Computed values

MN12-SX gives Pt7Y (Fm-3m) (cell parameters taken from ScPt7) (remark: doubtful) a density of states within about 0.2 eV of the Fermi energy of 0.706 states/eV per atom.

r²SCAN gives AsGeMgSb (Ama2) (C2 configuration, 58% heteroatomic pairs) a density of states within about 0.4 eV of the Fermi energy of 0.243 states/eV per atom and a ΔE vs. I212121 order of 57.30 meV/atom.

r²SCAN predicts that ruthenium (Ru) (biaxially strained by +1.6% in the (0001) plane, cell otherwise fixed) has a mean nearest-neighbour distance of 2.661 angstrom, a minimum distance from Ru to its nearest neighbors of 2.661 angstrom and a d_max from Ru to its first coordination shell of 2.750 angstrom.

PET-OMat-S (machine-learned potential) gives Au3NiSn3 (R-3) a volume per atom of 21 A^3/atom.

mBJ gives 15R-silicon carbide (-0.8% [1-100] uniaxial strain) a directional harmonic mean hole mass ⟨1/mh*⟩⁻¹ of 0.714 mₑ. In the lab, unstrained SiC (α, P63mc) shows a hole mass of 1 m_e (weighted average).

SG4 predicts that Hf2Ti4PdSb (Pm) has a density of states within about 0.2 eV of the Fermi energy of 0.970 states/eV per atom.

CHGNet 0.3.0 (machine-learned potential) gives Tl3SeO4F (I4/mcm) (-1.2% uniaxial strain along [001]) a strain-induced change in total energy of 0.134 meV/atom and a σ_uniaxial (tensile > 0) of -0.181 GPa.

evGW@r2SCAN gives Ba4Bi3LiO12 (Im-3m) an absorption edge at α = 10 μm⁻¹ of 3.599 eV, a spectral reflectance at 589 nm of 13.46 %, a RI at 589 nm of 2.159, an optical extinction coefficient at a wavelength of 589 nm of 0.000, a RI at 193 nm of 2.161 and an optical extinction coefficient at a wavelength of 193 nm of 0.476.